Computed values

Compound & System & Functional & Remark & Result \\
\hline
corundum (Al$_2$O$_3$) & antimony substitutional on aluminum (Sb$_{\mathrm{Al}}$), μ$_{tot}$(q = 0) = 0 μB, μ$_{tot}$(q = -1) = 1 μB & r²SCAN & such energies were too low in their lab check & vertical defect-to-conduction-band transition energy, initial charge -1 2.81 eV; vertical transition energy for radiative hole capture, initial charge state -1 4.34 eV \\
hydrogenated amorphous silicon, with 10% H (modelled as H12Si108) & one CO molecule, at one cell's lowest site, centred 2.21 Å from the nearest atom of the undisturbed glass, closest contact C to H 2.39 Å & r2SCAN+rVV10 & not checked against measurements; a learned potential made the glass; for the intact gas, which may also react with the glass & solution energy (relative to the free gas, negative if bound) 0.05 eV; ΔZPE of dissolution 0.04 eV \\
SiCH₃ adsorbate on the Co/Si-terminated CoSi₂(110) facet & - & r2SCAN+rVV10//rev-vdW-DF2 & the same calculation in rev-vdW-DF2 missed its lab check & ΔE$_{form}$ with CH$_4$, SiH$_4$ and H$_2$ gases as the energy reference -0.91 eV \\
an O vacancy with added 2 F near the interface of amorphous HfO2 on amorphous In2O3 & 2.4 Å into the amorphous In2O3 from interface 1 & HSE & one site in one model; shallow levels aren't counted & stable charge state across the a-In$_2$O$_3$ band gap 0.00 e \\
hafnon (HfSiO$_4$) & complex of an oxygen vacancy and a fluorine substitutional on oxygen (V$_{\mathrm{O}}$–F$_{\mathrm{O}}$), most stable configuration of each charge state & r²SCAN & not checked against measurements & (1+/3+) charge transition level above the VBM 2.35 eV; rate of change with pressure of E$_T$ − E$_V$ for the (+3/+1) level -24 meV/GPa; d[E$_C$ − ε(+3/+1)]/dP 49 meV/GPa \\
reaction MgF(NH$_2$)(g) → MgF(g) + NH$_2$(g) & - & ωB97M-V//ωB97X-D3(BJ) & not checked against measurements & bond dissociation energy at 0 K 3.60 eV \\
intermediate in the aqueous cleavage of the Si-Si bond of Si(SiH3)F2-SiH3 (a cluster model of silicon) by HO2⁻ (keeping its O-O bond) & 3 further explicit waters, etchant at 1 mol/L, associative path; at this point: adduct & ωB97M-V/SMD//B3LYP-D4 & - & Si-Si WBO (bond to leaving group) 0.89; intrinsic atomic orbital (IAO) charge on the Si center 1.18 e; q$_{IAO}$(leaving Si) 0.30 e; Si-O WBO (newly formed bond) 0.53 \\
aqueous conversion of [Hf(C2H5NO2)(OH)4(H2O)] (distorted octahedral, singlet, ligand bound by 1 carboxyl O, protonated at amine N) to [Hf(C2H4NO2)(OH)3(H2O)2] (pentagonal bipyramidal, singlet, ligand bound by 1 amine N and 1 carboxyl O) & balanced by liquid water; ligand, in any protonation state: glycinate & r2SCAN-D4/SMD//B3LYP-D4 with no outer waters & not checked against measurements & standard Gibbs energy change (ΔG°, 25 °C) 9.7 kJ mol⁻¹ \\
amorphous HfO$_2$ with 6.7 OH/nm² & reaction [C4H10O3P]H* + Hf(NMe2)4 → [C4H10O3P]Hf(NMe2)3* + HNMe2 (Hf(NMe2)4 = tetrakis(dimethylamido)hafnium) at a full inhibitor layer of butylphosphonic acid (bound by BuPO3H2 + OH* → PC4H10O3* + H2O; 3.3 per nm²), supercell area 1.19 nm², p$_{gas}$ = 10 Pa & transition-state theory on ωB97M-V//r2SCAN+rVV10 & not checked against measurements; from a constrained structure, not a true saddle; one patch of a glass that a learned potential made; the separated products may be too high; the top may be a constrained point on the way into the layer; with estimated vibrations & base-10 logarithm of the per-site net rate in s⁻¹ at 150 °C, assuming no competing reactions -2.9; base-10 logarithm of the per-site net rate in s⁻¹ at 250 °C, assuming no competing reactions -3.9; base-10 logarithm of the per-site net rate in s⁻¹ at 350 °C, assuming no competing reactions -4.5 \\
a-InGaZnO (In:Ga:Zn = 2:1:2) & O atom (bonded to 2 In and 1 Zn; 2.84 Å from the defect) at an O vacancy (charge 0; the missing O was bonded to 3 In and 1 Ga; nearest metals Ga at 1.8 Å, In at 2.0 Å, In at 2.4 Å, In at 2.5 Å and Ga at 3.5 Å) & HSE06 on r2SCAN geometries & such values missed their lab check; a learned potential made the glass & C_Q(¹⁷O) 6.25 MHz \\
cluster of 6 Pd atoms on the bare TiN(100) surface & lowest-lying isomer found, unreacted with the support & GGA-PBEsol & the same calculation in r2SCAN+rVV10 missed its lab check; a larger cell may hold a lower, longer shape & island binding energy per atom with respect to well-separated adatoms (> 0 if bound) 0.76 eV; reaction energy for cluster(N) → cluster(N−1) + isolated adatom, all adsorbed 0.52 eV; energy per atom above the bulk-metal reference 0.87 eV; per-atom atomisation energy of the adsorbed cluster into gas-phase atoms, leaving the clean slab 3.58 eV; energy required to break up into separate 4- and 2-atom clusters on the surface 1.08 eV; energy required to break up into separate 3- and 3-atom clusters on the surface 1.51 eV \\
the gas-phase reaction Zr(OEt)4 + HF → ZrF(OEt)3 + EtOH & - & r2SCAN-D4//PBE0-D3(BJ) & not checked against measurements & ΔH(298 K) of reaction -50.9 kJ mol⁻¹ \\
dissociative ionization of gaseous SiBrI$_2$ into SiI$_2$ + Br⁺ + 2 e⁻ by electron impact & - & PBE0-D3(BJ)//ωB97X-D3(BJ) & not checked against measurements & thermodynamic threshold (T = 0 K) 14.20 eV \\
pristine tungsten (110) substrate & O atom (bonded to H and C, and to W of the surface; donating an H bond to O) of intact adsorbed hexafluoroacetylacetone (enol), areal coverage of 0.88 per square nanometer & PBEsol ΔSCF on r2SCAN+rVV10 geometries & its lab check passed, but had no case like this & O 1s core-level binding energy relative to E$_F$ (calibrated against one experimental peak) 532.90 eV \\
perovskite polymorph of SrTiO$_3$ & (111) film clamped to the lattice of SrRuO3, space group R3c, pseudocubic axes a ≤ b ≤ c, single domain at 0 K and fixed strain & GGA-PBEsol & the same calculation in r2SCAN+rVV10 missed its lab check; functionals disagree on whether it's polar; seems to include a switch that may be irreversible; the cell is polar, so this may be a frozen ferroelectric's response; omits the quantum motion that keeps real SrTiO3 non-polar & effective dielectric constant perpendicular to the film plane over a ±1 MV/cm field range 344; induced OOP polarization at 1 MV/cm (dielectrically stiffer sense) 8.63 μC/cm²; out-of-plane W$_{st}$ at 1 MV/cm (stiffer field polarity) 3.85 J/cm³ \\
polar orthorhombic (Pca21) ZrO2 with Y on 6.25% of the cation sites and Ta on 6.25% of the cation sites & stress-free, one quasi-random Zr28Y2Ta2O64 cell, uniform polarization reversal with oxygen crossing the cation planes, through Pbcm & HSE06 on r2SCAN+rVV10 geometries & not checked against measurements & energy barrier for polarization reversal 159.7 meV per formula unit \\